Simulation summary

At the SevenNet-l3i5 (machine-learned potential) level, Al2 Ga1 Ni4 Y1 (No. 166) shows a shear modulus (Hill average) of 37.18 GPa, a Young's modulus (Hill average) of 101.6 GPa, an elastic constant C11 of 207.1 GPa, an elastic constant C12 of 123.2 GPa, an elastic constant C13 of 96.37 GPa and an elastic constant C33 of 138.9 GPa.
According to r2SCAN+rVV10, Br4 Co1 Rh3 Te4 (No. 160) has a shear modulus (Hill average) of 17.56 GPa, a Young's modulus (Hill average) of 44.96 GPa, an elastic constant C11 of 101.2 GPa, an elastic constant C12 of 37.49 GPa, an elastic constant C13 of 13.55 GPa and an elastic constant C33 of 32.55 GPa.
At the PET-MAD-S 1.6 (machine-learned potential) level, Ge3 Sr1 Zn4 (No. 123) shows a shear modulus (Hill average) of 29.55 GPa, a Young's modulus (Hill average) of 76.45 GPa, an elastic constant C11 of 90.43 GPa, an elastic constant C12 of 50.61 GPa, an elastic constant C13 of 45.64 GPa and an elastic constant C33 of 91.21 GPa.
At the GFN1-xTB (tight binding) level, Bi4 S1 Se5 (No. 8) shows a shear modulus (Hill average) of 18.71 GPa, a Young's modulus (Hill average) of 49.35 GPa, a highest zone-centre vibration of the computed cell of 264.6 cm⁻¹ and a Poisson's ratio (Hill average) of 0.319.